Q: What does DFT-HSE06 give for a defect pair of B substituting for Si and Ga substituting for Si in 4H-silicon carbide (lowest-energy configuration for each charge state) (remark: not checked against measurements)?
A: The charge-state -1 relaxation volume, Fermi level pinned to the valence band edge is -1.9 Å^3, the relaxation volume at charge -1, Fermi level at the bottom of the conduction band is -2.3 Å^3, the sensitivity of the defect formation energy to biaxial tensile strain in the (001) plane, charge state -1, electron chemical potential at the VBM is 106 meV/%, the strain derivative of the defect formation energy for uniaxial stress along [100] (tensile strain positive), charge state -1, EF at the VBM, minimum over defect orientations is 17 meV/% and the formation energy change per unit tensile strain under [100] uniaxial stress, highest value over orientations, q = -1, EF at the valence band maximum is 59 meV/%.

Task: estimate the DFT-r2SCAN result for a defect pair of Ga substituting for Hf and W substituting for Hf in HfZrO₄ (HZO) in Pc (ordered alloy, lowest-energy configuration for each charge state) (remark: not checked against measurements).
Answer: charge-state +1 relaxation volume, Fermi level pinned to the valence band edge -5.4 Å^3, relaxation volume at charge +1, Fermi level at the bottom of the conduction band -3.3 Å^3, sensitivity of the defect formation energy to biaxial tensile strain in the (001) plane, charge state +1, electron chemical potential at the VBM 57 meV/% and strain derivative of the defect formation energy under uniaxial tension along [100], charge state +1, Fermi level at the VBM -45 meV/%

Q: What does DFT-HSE06 give for a defect pair of F substituting for O and Hf substituting for Al in θ-alumina (lowest-energy configuration for each charge state) (remark: not checked against measurements)?
A: The charge-state -1 relaxation volume, Fermi level pinned to the valence band edge is 15.2 Å^3 and the relaxation volume at charge -1, Fermi level at the bottom of the conduction band is 8.0 Å^3.

Task: estimate the HSEsol result for a defect pair of Li substituting for Ga and H at an interstitial site in wurtzite gallium nitride (lowest-energy configuration for each charge state) (remark: not checked against measurements).
Answer: charge-state -1 relaxation volume, Fermi level pinned to the valence band edge 3.6 Å^3, relaxation volume at charge -1, Fermi level at the bottom of the conduction band -2.3 Å^3, sensitivity of the defect formation energy to biaxial tensile strain in the (001) plane, charge state -1, electron chemical potential at the VBM -39 meV/% and strain derivative of the defect formation energy under uniaxial tension along [100], charge state -1, Fermi level at the VBM -13 meV/%